Q: What does RPBE//rev-vdW-DF2 give for *CH3CH2I → *CH2CH2I + *H on CH2CHCH2*-precovered Rh(111), 3.0 CH2CHCH2* nm⁻² (cell cross-section 1.01 nm^2)?
A: The coverage-induced shift of the transition-state energy from its clean-surface value, both relative to the gas phase is 2.02 eV.

Q: What does r²SCAN ΔSCF on HSE06 geometries give for an As atom (bonded to 1 Ga at 2.45 Å, 1 Al at 2.58 Å and 1 In at 2.67 Å; 1.7 Å from the defect's centre; 0.8 Å into the In0.5Ga0.5As from the interface) at an As dangling bond (backed by one Al, one Ga and one In) with added F (charge -2; 0.1 Å into the In0.5Ga0.5As from the interface) in a stack of As-terminated In0.5Ga0.5As(001) capped with Al2O3 (remark: atoms' shifts narrowly missed their lab check; one small model of the interface; the alloy is an ordered stand-in; the passivant doesn't stay bonded at the defect; the defect has rebonded away from its first site)?
A: The ΔE_B(As 3d) with respect to the mean E_B inside the In0.5Ga0.5As without the defect is -0.84 eV.

Q: What does DFT (PBEsol) give for a 6-atom Co cluster on bare monoclinic WO3(001) (lowest form found, unreacted with the surface) (remark: the same calculation in r2SCAN+rVV10 missed its lab check; an atom lies within the surface)?
A: The formation energy per atom relative to the bulk metal is 1.46 eV, the average energy per atom needed to remove all atoms of the cluster from the surface to vacuum as free atoms is 4.36 eV, the binding energy relative to separate adsorbed clusters of 4 and 2 atoms (positive if bound) is 0.04 eV and the binding energy relative to separate adsorbed clusters of 3 and 3 atoms (positive if bound) is 1.18 eV.

Task: estimate the hybrid DFT (HSE06) result for a Ga vacancy near the interface of pseudomorphic Al0.25Ga0.75N on GaN(0001) (3.5 Å into the Al0.25Ga0.75N from interface 2, the N face, (000-1), of GaN against Al0.25Ga0.75N, at a site bonded to 4 N) (remark: one site in one model; shallow levels aren't counted; the defect moves or rebonds away from this site; includes a wider rearrangement of the stack).
Answer: most stable defect charge state with the Fermi energy at the valence-band maximum of GaN 4 e and most stable defect charge when the Fermi energy is at the bottom of the GaN conduction band -3 e

Q: What does DFT (r2SCAN) give for an osmium-for-magnesium substitution (OsMg) in periclase (magnesia) (total magnetic moment 0 μB for q = 0 and 1 μB for q = -1) (remark: such energies were too low in their lab check)?
A: The vertical electron photoionization energy of the defect in charge state -1 is 1.86 eV and the E_em for hole capture at q = -1 (vertical, if radiative) is 3.83 eV.

Q: What does DFT (PBEsol) give for the band of the Si-O stretch of OH bonded to Si (mixed with the motion of the slab's own bonds; the lower in wavenumber of 2 such; one mode per cell) at the reacting site before the step O-H* + (O)2Hf(C5H5)(NMe2)* → (O)3Hf(C5H5)* + HNMe2 (earlier: HfCp(NMe2)3 binds at O-H and loses NMe2 as HNMe2, then the grafted group loses NMe2 as HNMe2 to another O-H) on amorphous SiO2 with a surface OH density of 4.1 nm⁻² (supercell cross-section 1.5 nm²) (remark: one small patch, and a learned potential made the glass)?
A: The mean bond length ⟨r⟩ of the stretching bonds is 1.636 Å.

Task: estimate the r²SCAN+rVV10 result for the band of the torsion of CH3 bonded to C (the higher in wavenumber of 2 such; one mode per cell) at the reacting site after the step SiH3(NiPr2) → SiH3* + NiPr2* on clean Ru(0001) surface (supercell cross-section 1.0 nm²) (remark: such values missed their lab check in r2SCAN+rVV10; the product may have lower forms).
Answer: vibrational frequency in the harmonic approximation 358 1/cm and ν̃_harm with H replaced by ²H 285 1/cm

Task: estimate the rev-vdW-DF2 result for Si3H8 adsorbed on Co-precovered (5.4 nm⁻²) Si-terminated CoSi2(111) (cell cross-section 1.12 nm^2) (remark: this method missed its lab check on clean surfaces; a pose with a barely broken bond is lower; an adsorbed state may be short-lived; it may split as it lands).
Answer: adsorption energy (negative values indicate binding) -3.09 eV

Task: estimate the LAK on r²SCAN geometries result for an O atom (bonded to 3 In and 1 Ga; 2.87 Å from the defect) at two interstitial H from a split H2 (charge 0; as one H on metal and a hydroxyl; the metals nearest to either H are In at 1.7 Å, Ga at 2.5 Å, In at 2.7 Å, In at 2.8 Å and In at 3.0 Å) in amorphous In-Ga oxide (In:Ga = 2:1) (remark: such values missed their lab check; a learned potential made the glass).
Answer: nuclear quadrupole coupling constant C_Q of ¹⁷O 2.03 MHz

Q: What does r²SCAN+rVV10 give for one triplet O2 molecule in SnO2 in the amorphous state (at one cell's bottleneck, in a ring of 5 Sn and 5 O atoms, centred 1.64 Å from the nearest atom of the undisturbed glass, closest contact O to O 2.04 Å) (remark: a learned potential made the glass; the search can miss sites where the gas takes an electron or reacts; the gas is partly an ion, which semilocal DFT favours; some of the gas's spin passes to the glass; a lower path may be missing)?
A: The length of the jump through the saddle point is 4.0 Å, the maximum host-atom displacement between the endpoints of the migration step is 1.1 Å, the single-hop migration barrier from the shallower site (coarser settings) is 0.44 eV and the E_TS − E(deeper site) for that single hop at coarser settings is 2.64 eV.

Q: What does PBEsol on HSE06 geometries give for the yttrium–nitrogen complex (YAl–NO) in corundum (aluminium oxide) (charge 0, spin 1/2, about C1 symmetry, nucleus: O with 4 Al at 1.86 to 1.98 Å, 2.63 Å from the atom with the most spin)?
A: The ¹⁷O Fermi contact term is -10.1 MHz, the ¹⁷O anisotropic HFCC A_aniso (A∥ = A_iso + 2A_aniso) is -6.73 MHz, the quadrupolar coupling constant χ of oxygen-17 is 2.12 MHz and the ∫(ρ↑ − ρ↓) dV over the atom's Voronoi cell is 0.040 electrons.

Q: What does r²SCAN ΔSCF on r²SCAN+rVV10 geometries give for a surface Al atom (bonded to 3 N, and to Cl of the adsorbate; level with the adsorbate-free surface's top heavy atom; Al-N 1.84 to 1.95 Å, Al-adsorbate Cl 2.20 Å; one of 2 alike) beside intact adsorbed TaCl5 on clean AlN(10-10) (coverage = 1.08/nm2) (remark: its lab check passed, but had no case like this; partly dissociated, with a bond stretched by over 18%; at best metastable, as a reacted form is lower)?
A: The ΔBE(Al 2p3/2) vs. the substrate peak is 1.15 eV, the initial-state term of ΔE_B(Al 2p3/2) relative to the substrate line is 1.12 eV and the Al 2p3/2 XPS shift due to final-state effects, measured from the substrate's own peak is 0.03 eV.

Q: What does RPBE//rev-vdW-DF2 give for Si3H8* + I* → SiH3SiH2SiH2* + HI* on NbSi2(10-12) (Si termination, precovered with 5.2 I per nm²) (cell cross-section 1.53 nm^2) (remark: an adsorbed state may be short-lived; the barrier may be too high, as the path starts above the reactants' lowest state; the surface itself rearranges)?
A: The activation barrier from reactants adsorbed at infinite separation is 1.89 eV.

Task: estimate the r²SCAN with a full core hole result for an O atom (neighbours Ga at 1.83 Å (which has 4 O), Zn at 2.11 Å (5 O), In at 2.24 Å (6 O), In at 2.33 Å (6 O)) in amorphous InGaZnO4 cooled from the melt at 3 K/ps (pristine structure from quench run 6, 1 eV line broadening, absolute energy scale set by the measured peak of ZnO) (remark: such values missed their lab check; a learned potential made the glass).
Answer: O K-edge onset energy (σ = 0.25 Mb) 532.39 eV, absorption-weighted mean photon energy ⟨E⟩ at the O K edge from 528 to 548 eV 538.17 eV, O K-edge NEXAFS peak position (1st of 3) 534.6 eV, energy of the 2nd of 3 peaks in the O K-edge XANES 537.5 eV and hν at O K-edge XAS peak 3 of 3 545.4 eV

Task: estimate the r²SCAN ΔSCF on r²SCAN+rVV10 geometries result for a surface Hf atom (bonded to 6 O, and to O of the adsorbate; 1.9 Å below the adsorbate-free surface's top heavy atom) beside intact adsorbed acetic acid on hydroxyl-terminated monoclinic HfO2 (-111) (terminal OH: 2.3 nm⁻², bridging OH: 2.3 nm⁻², H2O: 2.3 nm⁻²) (coverage = 0.76/nm2) (remark: its lab check passed, but had no case like this; at best metastable, as a reacted form is lower; less sure for a transition metal in a compound).
Answer: ΔBE(Hf 4f7/2) vs. the substrate peak 0.37 eV, initial-state term of ΔE_B(Hf 4f7/2) relative to the substrate line 0.24 eV and Hf 4f7/2 XPS shift due to final-state effects, measured from the substrate's own peak 0.13 eV

Task: estimate the hybrid DFT (HSE06) result for H_i near the SiO2/Si0.75Ge0.25(110) interface, Si0.75Ge0.25 coherently strained to Si (in Si0.75Ge0.25, 0.3 Å from interface 1, bonds to 2 Si in charge state +1, to 1 Si in charge state -1) (remark: one site in one model; this method missed its lab check; includes rebonding).
Answer: ΔQ (+1/-1) 6.0 amu^½ Å

Q: What does DFT (r2SCAN) give for P21/c monoclinic Hf0.5Zr0.5O2 with cation-site Al (3.12%) and anion-site H (1.56%) (0 GPa, Zr16Hf15AlO63H quasirandom supercell, single configuration) (remark: not checked against measurements)?
A: The one third of the trace of the optical dielectric tensor is 4.66.

Task: estimate the PW6B95-D3(BJ)//ωB97X-D3(BJ) result for the gas-phase reaction Si(CH3)4 + N2H4 → Si(CH3)3(NHNH2) + CH4.
Answer: 298 K reaction enthalpy -61.4 kJ mol⁻¹

Q: What does r²SCAN+rVV10 give for the reaction H(g) → H(surface) on reconstruction of the clean β-phase Si3N4 (0001) face, decorated with 2.7 hydrogen adatoms per nm² (1.50 nm^2 surface supercell) (remark: not checked against measurements; its edge-sharing tetrahedra may be unusually reactive)?
A: The mean reaction energy between zero coverage and this coverage is -3.76 eV.

Q: What does r²SCAN+rVV10 give for the added Al atom (originally bonded to 5 F) carrying 1 PEt3 on α-AlF3(01-12) with one added AlF3 unit (1.92 nm² cell) (remark: a state may be metastable)?
A: The Bader charge q of the aluminum atom is 2.57 e, the combined Bader charge of the ligands is 0.16 e, the outward atomic displacement of Al is 0.38 Å, the shortest bond length between the Al atom and the surface is 1.83 Å and the no. of Al-surface bonds left is 3.

Task: estimate the DFT (r2SCAN) result for the silicon–beryllium complex (SiGa–BeGa) in β-gallia (C2/m) (charge 0, at a 4-fold site of Ga, C1 symmetry, local vibrational mode: the highest of 4, mainly a stretch of O-Si).
Answer: modal KE fraction (O neighbour, 1.64 Å from defect Si) 0.41, proportion of the vibrational mode's kinetic energy localised on the silicon of the defect 0.41, modal KE fraction (O neighbour, 1.65 Å from defect Si) 0.05, modal KE fraction (O neighbour, 1.67 Å from defect Si) 0.04 and proportion of the vibrational mode's kinetic energy localised on the beryllium of the defect 0.02

Q: What does rev-vdW-DF2 give for the band of the Ge-H stretch of GeH bonded to three Ge (2 modes per cell) beside the reacting site before the step BH3(g) → BH2* + H* (at two bonded surface atoms (bare Ge and bare Ge)) on otherwise hydrogen-covered germanium (110) face (supercell cross-section 1.4 nm²)?
A: The mean bond length ⟨r⟩ of the stretching bonds is 1.563 Å.

Q: What does DFT (r2SCAN) give for interstitial N paired with Mn substituting for Cu in copper dialuminide (CuAl2) (I4/mcm) (structure: θ phase, supercell size: 96 sites)?
A: The distance between the manganese and nitrogen atoms in the most energetically favorable arrangement found is 3.87 Å.

Q: What does binary-encounter-Bethe (BEB) theory on G0W0 levels//ωB97X-D3(BJ) give for gaseous ZnCl2(PMe3) (name: dichloro(trimethylphosphine)zinc) (remark: this method missed its lab check)?
A: The maximum total EI cross section is 22.6 Å².